Calculated properties

With GGA-PBEsol, we obtain for silver substituting for palladium in Pt9Pd2Sb in P4/mmm, tetragonal (1 in 8) a DOS near E_F (about ±0.4 eV) of 1.161 states/eV per atom.